Calculations on an O atom (neighbours Zn at 1.97 Å (which has 4 O), Zn at 2.02 Å (4 O), In at 2.11 Å (5 O), Zn at 2.12 Å (5 O)) in a-In–Ga–Zn–O with cation ratio In:Ga:Zn = 5:1:6 (pristine structure from quench run 1, 1 eV line broadening, absolute energy scale set by the measured peak of ZnO) with r²SCAN with half a core hole (remark: not checked against measurements; a learned potential made the glass) yield a σ<sub>peak</sub> (O K-edge absorption, 1st of 3 peaks) of 1.05 Mb, an O K-edge XANES peak height (absolute cross section, 2nd of 3 peaks) of 1.02 Mb and a σ<sub>abs</sub> at the 3rd of 3 O K-edge peaks of 0.80 Mb.
Calculations on an O atom (neighbours Ga at 1.85 Å (which has 4 O), Ga at 1.85 Å (4 O), Ga at 1.93 Å (5 O)) in amorphous-phase Ga<sub>2</sub>O<sub>3</sub> (pristine structure from quench run 3, 1 eV line broadening, absolute energy scale set by the measured peak of ZnO) with r²SCAN with a full core hole (remark: not checked against measurements; a learned potential made the glass) yield a σ<sub>peak</sub> (O K-edge absorption, 1st of 4 peaks) of 1.31 Mb, an O K-edge XANES peak height (absolute cross section, 2nd of 4 peaks) of 0.97 Mb, a σ<sub>abs</sub> at the 3rd of 4 O K-edge peaks of 1.01 Mb and a peak absorption cross section σ<sub>peak</sub> at the oxygen K edge (4th peak out of 4) of 0.48 Mb.